Computed values

- indium zinc oxide (amorphous, 5 In per 1 Zn), In atom (bonded to 5 O; 2.81 Å from the defect) at an O vacancy with one H 3.7 Å away (charge -1; as H on metal; the missing O was bonded to 3 In; the metals nearest to the vacant site are In at 1.9 Å, In at 2.0 Å, In at 2.4 Å, In at 2.7 Å and Zn at 4.0 Å): LAK on r2SCAN geometries (remark: such values missed their lab check, which had only other elements; a learned potential made the glass; the structure isn't a minimum in HSE06; it may ionize in a larger cell; metals trap two of the electrons, and in HSE06 such forms are almost never as stable as charge +1) quadrupole coupling C_Q of ¹¹⁵In 236 MHz
- indium gallium oxide (amorphous, 2 In per 1 Ga), In atom (bonded to 6 O at 2.03 to 2.54 Å), defect-free, melt-quenched sample 7: LAK on r2SCAN geometries (remark: such values missed their lab check, which had only other elements; a learned potential made the glass) quadrupole coupling C_Q of ¹¹⁵In -350 MHz